Formula  Space group  Case  Functional  Remark  Result
Be interstitial in a-Si3N4  -  EF = Eg/2 above the VBM  HSE06 on r²SCAN geometries  not checked against measurements; a learned potential made the glass; no lower charge was tried; the guest binds to a flaw of the glass in some cells  most stable charge state 0.00 e
an extra Ge atom in porous organosilicate glass (SiCOH) with two methyl groups to three Si  -  Fermi level at mid-gap  r2SCAN  not checked against measurements; the glass is a bond-switching model; no lower charge was tried  most stable charge state 0.00 e
excess W atom dissolved in fluorosilicate glass (SiOF) at 7% F  -  EF = Eg/2 above the VBM  PBEsol on r²SCAN geometries  not checked against measurements; the glass is a bond-switching model; no lower charge was tried; this method may prefer other sites  most stable charge state 0.00 e
an extra Co atom in amorphous TiSi2O6  -  Fermi level at mid-gap  HSE06 on r²SCAN geometries  not checked against measurements; a learned potential made the glass  most stable charge state 2 e
Si  Fd-3m  substitutional B on the Si site at the core of a vacancy-type Frank partial, Burgers vector 1/3⟨111⟩, line along ⟨110⟩, fault plane (111), core structure: 5/7 ring, with every atom fourfold, one defect per 15.4 Å of line  HSE06 on r²SCAN geometries  not checked against measurements  most stable charge state at the dislocation core with the Fermi level at mid-gap -1 e; ground-state charge of the defect in bulk material away from the dislocation, EF at the middle of the band gap -1 e
Ge_i in a-C:H with 36 at.% H  -  EF = Eg/2 above the VBM  HSE06 on r²SCAN geometries  not checked against measurements; the glass is a bond-switching model; no lower charge was tried  most stable charge state 0.00 e
Mo interstitial in a-TiSi2O6  -  EF = Eg/2 above the VBM  HSE06 on r²SCAN geometries  not checked against measurements; a learned potential made the glass; a higher charge may be more stable  most stable charge state 3 e
interstitial Y in PSG, P/Si = 0.125  -  EF = Eg/2 above the VBM  HSE06 on r²SCAN geometries  not checked against measurements; the glass is a bond-switching model  most stable charge state 1 e
an extra W atom in phosphosilicate glass with one P to eight Si  -  Fermi level at mid-gap  r²SCAN+rVV10 on r²SCAN geometries  not checked against measurements; the glass is a bond-switching model; no lower charge was tried  most stable charge state 0.00 e
Co interstitial in a-Si4O5N2  -  EF = Eg/2 above the VBM  HSE06 on r²SCAN geometries  not checked against measurements; a learned potential made the glass  most stable charge state 1 e
an extra Ir atom in amorphous sp²-bonded BN  -  Fermi level at mid-gap  PBEsol on r²SCAN geometries  not checked against measurements; the glass is a bond-switching model; no lower charge was tried  most stable charge state -1 e
interstitial Ta in a-SiCN:H with 39 at.% H  -  EF = Eg/2 above the VBM  r2SCAN  not checked against measurements; the glass is a bond-switching model; no lower charge was tried  most stable charge state 0.00 e
an extra Co atom in amorphous GeSe  -  Fermi level at mid-gap  DD-PBE0 on r²SCAN geometries  not checked against measurements; a learned potential made the glass; an electronic state is unsure  most stable charge state 0.00 e
Mo interstitial in a-Ge2As3Se5  -  EF = Eg/2 above the VBM  DD-PBE0 on r²SCAN geometries  not checked against measurements; a learned potential made the glass; no lower charge was tried; the guest binds to a flaw of the glass in some cells  most stable charge state 0.00 e
AlN  P63mc  Be interstitial at an a-type TED, Burgers vector 1/3⟨11-20⟩, line along [0001], glide plane (1-100), core structure: 4 ring, one defect per 10.0 Å of line  HSE06 on r²SCAN geometries  not checked against measurements  most stable charge state at the dislocation core with the Fermi level at mid-gap 0.00 e; ground-state charge of the defect in bulk material away from the dislocation, EF at the middle of the band gap 2 e; +2/+1 charge-state transition energy at the dislocation core, referenced to the bulk valence band edge 1.92 eV; +1/0 charge-state transition energy at the dislocation core, referenced to the bulk valence band edge 2.07 eV; 0/-1 charge-state transition energy at the dislocation core, referenced to the bulk valence band edge 3.23 eV; Fermi level above the bulk VBM at which the defect in the bulk changes between charge states +2 and +1 3.64 eV
single Ni interstitial in low-density amorphous SiO2  -  EF = Eg/2 above the VBM  DD-PBE0 on r²SCAN geometries  not checked against measurements; the glass is a bond-switching model; a higher charge may be more stable  most stable charge state 1 e
GaSb  F-43m  interstitial O at the core of the 30° Shockley partial dislocation with Ga core atoms, Burgers vector 1/6⟨112⟩, line along ⟨110⟩, glide plane (111), core structure: glide set, with its core atoms paired along the line, one defect per 17.3 Å of line  HSE06 on r²SCAN geometries  not checked against measurements; an electronic state is unsure  most stable charge state at the dislocation core with the Fermi level at mid-gap 0.00 e; ground-state charge of the defect in bulk material away from the dislocation, EF at the middle of the band gap 0.00 e
SiC  P63mc  Nb_Si at the C core of the vacancy-type Frank partial, 4H, 1/4[0001] Burgers vector, ⟨11-20⟩ line, (0001) fault, lowest core configuration found, one defect per 12.3 Å of dislocation line  HSE06 on r²SCAN geometries  not checked against measurements  most stable charge state at the dislocation core with the Fermi level at mid-gap 0.00 e; ground-state charge of the defect in bulk material away from the dislocation, EF at the middle of the band gap 1 e; +1/0 charge-state transition energy at the dislocation core, referenced to the bulk valence band edge 1.56 eV; Fermi level above the bulk VBM at which the defect in the bulk changes between charge states +1 and 0 2.09 eV; Fermi level above the bulk VBM at which the defect in the bulk changes between charge states 0 and -1 2.82 eV
an extra Sn atom in organosilicate glass (SiCOH) with one methyl group to three Si  -  Fermi level at mid-gap  r2SCAN  not checked against measurements; the glass is a bond-switching model; a higher charge may be more stable; no lower charge was tried  most stable charge state 0.00 e
La interstitial in a-MgSiO3  -  EF = Eg/2 above the VBM  r2SCAN  not checked against measurements; a learned potential made the glass  most stable charge state 3 e
Mo interstitial in a-Y2Si2O7  -  EF = Eg/2 above the VBM  PBEsol on r²SCAN geometries  not checked against measurements; a learned potential made the glass  most stable charge state 3 e
GaAs  F-43m  Ga vacancy in the core of the Ga-core 90° Lomer dislocation, Burgers vector 1/2⟨110⟩, line along ⟨110⟩, glide plane (001), core structure: 5/7 ring, one defect per 16.0 Å of line  HSE06 on r²SCAN geometries  not checked against measurements; the crystal between the cell's cores is strongly sheared; a neighbour fills the vacancy at the core or in the bulk  stable q (core site, EF 47% of the way from VBM to CBM) 3 e; ground-state charge of the defect in bulk material away from the dislocation, Fermi level 47% of the gap above the valence band edge -2 e; Fermi level above the bulk VBM at which the defect in the bulk changes between charge states +3 and +1 0.19 eV; Fermi level above the bulk VBM at which the defect in the bulk changes between charge states +1 and -2 0.51 eV; Fermi level above the bulk VBM at which the defect in the bulk changes between charge states -2 and -3 0.71 eV
Ca interstitial in a-HfO2  -  EF = Eg/2 above the VBM  HSE06 on r²SCAN geometries  not checked against measurements; a learned potential made the glass  most stable charge state 2 e
BAs  F-43m  substitutional Cd on the B site at the As-core 90° Shockley partial, Burgers vector 1/6⟨112⟩, line along ⟨110⟩, glide plane (111), core structure: glide set, with the double-period reconstruction, one defect per 13.5 Å of line  HSE06 on r²SCAN geometries  not checked against measurements  stable q (core site, EF 46% of the way from VBM to CBM) -1 e; ground-state charge of the defect in bulk material away from the dislocation, Fermi level 46% of the gap above the valence band edge -1 e; Fermi level above the bulk VBM at which the defect in the bulk changes between charge states 0 and -1 0.25 eV